Computed values

With DFT-r2SCAN, we obtain for La2GaSn (Amm2, No. 38) (lattice fixed to that of Sr2GaSn) a DOS near E_F (about ±0.2 eV) of 0.981 states/eV per atom, an average v_F of 2.429 10⁵ m/s, an isotropically averaged Drude plasma energy of 2.553 eV and an orientation-averaged ρλ product of 22.38 10⁻¹⁶ Ω m².
With DFT-HSE06, we obtain for Lu6AlGaN2 (Fm-3m) a DOS near E_F (about ±0.2 eV) of 0.336 states/eV per atom, an isotropic shear modulus μ (Hill approximation) of 80.65 GPa, a Hill Young's modulus E_H of 191.8 GPa, a stiffness matrix element C11 of 219.8 GPa, a stiffness matrix element C12 of 44.25 GPa and a stiffness matrix element C44 of 76.22 GPa.
With DFT-r2SCAN, we obtain for Sn3Si7 (I-4m2, No. 119) (uniaxially strained by +3% along [110], zero transverse strain) (remark: doubtful: the average over energy may be far from the value at the Fermi level itself, and can even change the other way) a DOS near E_F (about ±0.2 eV) of 0.118 states/eV per atom.
Calculations on TiSSe (P2_1/m, No. 11) with r2SCAN+rVV10 yield a DOS near E_F (about ±0.2 eV) of 0.152 states/eV per atom.
Calculations on Zn4OTe3 (P-43m, No. 215) (biaxially strained by +1.5% in the (001) plane) with AM05 (remark: doubtful) yield a DOS near E_F (about ±0.2 eV) of 0.220 states/eV per atom.
With DFT (LDA), we obtain for Rb4NbO4 (C2/m, No. 12) a DOS near E_F (about ±0.2 eV) of 0.554 states/eV per atom.
With M06-SX, we obtain for TaCu2Al3 (P4/mmm, No. 123) (lattice fixed to that of TaCu2Zn3) a DOS near E_F (about ±0.2 eV) of 0.202 states/eV per atom.
With r2SCAN+rVV10, we obtain for Hf2ZrAg (P4/mmm, No. 123) a DOS near E_F (about ±0.2 eV) of 0.740 states/eV per atom and an average v_F of 3.052 10⁵ m/s.
Calculations on AgZn2 (P-3m1, No. 164) with DFT (LDA) yield a DOS near E_F (about ±0.2 eV) of 0.253 states/eV per atom and an average v_F of 12.21 10⁵ m/s.
Calculations on InAl3N3As (R3m) (+1.5% biaxial strain in the (0001) plane) with HSE12s+SOC yield a DOS near E_F (about ±0.2 eV) of 0.075 states/eV per atom and a mean in-plane stress σ_∥ (positive = tensile) of 3.944 GPa.
Calculations on Pt4Pd3In (I4/mmm, No. 139) with DFT-r2SCAN yield a DOS near E_F (about ±0.2 eV) of 1.190 states/eV per atom.
Calculations on CuAgSn (R-3m, No. 166) with HSE03 yield a DOS near E_F (about ±0.2 eV) of 0.241 states/eV per atom.
With HSE12+SOC, we obtain for LuMo5 (P4/mmm, No. 123) a DOS near E_F (about ±0.2 eV) of 0.572 states/eV per atom.
Calculations on Nb5In (P4/mmm, No. 123) with DFT-PBEsol yield a DOS near E_F (about ±0.2 eV) of 0.773 states/eV per atom.
Calculations on Ti2RhPtZn2 (P-6m2, No. 187) with rev-vdW-DF2 yield a DOS near E_F (about ±0.2 eV) of 0.879 states/eV per atom.
In the lab, WN (phase not stated) shows a Young's modulus of 390 GPa (single crystal). With DFT-PBEsol, we obtain for WN (Pnma, No. 62) a DOS near E_F (about ±0.2 eV) of 0.406 states/eV per atom, an isotropic shear modulus μ (Hill approximation) of 231.9 GPa, a Hill Young's modulus E_H of 582.2 GPa, an energy relative to the WC-type phase of -111.0 meV/atom, a Poisson's ratio ν_H in the Hill approximation of 0.255 and a longitudinal sound speed in the polycrystalline material of 6.553 km/s.
Calculations on Mn2CoGe (F-43m, No. 216) (-0.75% axial strain in the [001] direction) with DFT-r2SCAN yield a DOS near E_F (about ±0.2 eV) of 0.451 states/eV per atom, an average v_F of 4.254 10⁵ m/s, a spin polarization near E_F of -17.53 %, a maximum site-projected spin moment of 3.844 μB, an energy relative to the unstrained structure of 0.043 meV/atom and a stress along the uniaxial loading direction (positive for tension) of -0.068 GPa.
With r2SCAN+SOC, we obtain for MgZrAuAg (F-43m, No. 216) a DOS near E_F (about ±0.2 eV) of 0.452 states/eV per atom and an average v_F of 4.745 10⁵ m/s.
Calculations on MoSi2-type Ti2Pd (I4/mmm) (-2.25% uniaxial strain along [100], other dimensions held) with r2SCAN+SOC yield a DOS near E_F (about ±0.2 eV) of 0.588 states/eV per atom, an average v_F of 4.390 10⁵ m/s, an energy relative to the unstrained structure of 6.452 meV/atom and a stress along the uniaxial loading direction (positive for tension) of -5.853 GPa.
Calculations on NbRuMo2 (Imm2, No. 44) with optB88-vdW yield a DOS near E_F (about ±0.2 eV) of 1.011 states/eV per atom and an average v_F of 3.821 10⁵ m/s.
Calculations on TiRu7 (Fm-3m) with r2SCAN+rVV10 (remark: doubtful) yield a DOS near E_F (about ±0.2 eV) of 1.038 states/eV per atom.
With HLE17, we obtain for Y2Ir2Cu (Immm, No. 71) (-3% axial strain in the [010] direction) a DOS near E_F (about ±0.2 eV) of 0.542 states/eV per atom.
Calculations on TaNbRu2 (P4/mmm) with DFT-PBEsol yield a DOS near E_F (about ±0.2 eV) of 0.845 states/eV per atom, an average v_F of 4.128 10⁵ m/s, an isotropic shear modulus μ (Hill approximation) of 88.25 GPa, a Hill Young's modulus E_H of 237.5 GPa, a stiffness matrix element C11 of 426.9 GPa and a stiffness matrix element C12 of 154.3 GPa.
With DFT (LDA), we obtain for Mg2ZrN2 (P-3m1, No. 164) (uniaxially strained by -3% along [0001], zero transverse strain) a DOS near E_F (about ±0.2 eV) of 0.243 states/eV per atom.
Calculations on W2ZnSi3 (P4mm, No. 99) with HSE03 yield a DOS near E_F (about ±0.2 eV) of 0.517 states/eV per atom.
With DFT-PBEsol, we obtain for Nb4N5 (I4/m, No. 87) ((001) in-plane biaxial strain of +1.6%, no out-of-plane cell relaxation) a DOS near E_F (about ±0.2 eV) of 0.234 states/eV per atom, an energy relative to the unstrained structure of 11.62 meV/atom and a mean in-plane stress σ_∥ (positive = tensile) of 10.01 GPa.
Calculations on Zr4TiCu (P4/mmm) with rMS-RPBEl yield a DOS near E_F (about ±0.2 eV) of 1.235 states/eV per atom.
With DFT (LDA), we obtain for 2H-NbS2 (P63/mmc) (+2.4% biaxial strain in the (0001) plane) a DOS near E_F (about ±0.2 eV) of 0.947 states/eV per atom, an energy relative to the unstrained structure of 15.31 meV/atom and a mean in-plane stress σ_∥ (positive = tensile) of 5.768 GPa.
With DFT-r2SCAN, we obtain for MgIn3O (Pm-3m) a DOS near E_F (about ±0.2 eV) of 0.412 states/eV per atom, a stiffness matrix element C11 of 41.95 GPa, a stiffness matrix element C12 of 56.95 GPa and a stiffness matrix element C44 of -11.00 GPa.
With DFT-r2SCAN, we obtain for Au5Cu (P-62m, No. 189) (lattice fixed to that of Au5Ag) a DOS near E_F (about ±0.2 eV) of 0.287 states/eV per atom, an isotropically averaged Drude plasma energy of 8.014 eV, an intraband plasma frequency ω_p (E ∥ ab) of 8.071 eV, a Drude plasma energy ħω_p along the c axis of 7.898 eV, an orientation-averaged ρλ product of 9.611 10⁻¹⁶ Ω m² and a product of resistivity and electron mean free path in the ab plane of 9.400 10⁻¹⁶ Ω m².
Calculations on CuAl6Ge2 (P-62m, No. 189) with DFT (LDA) yield a DOS near E_F (about ±0.2 eV) of 0.380 states/eV per atom.
With DFT (LDA), we obtain for RbSrMgIn (F-43m, No. 216) a DOS near E_F (about ±0.2 eV) of 0.978 states/eV per atom and an average v_F of 3.917 10⁵ m/s.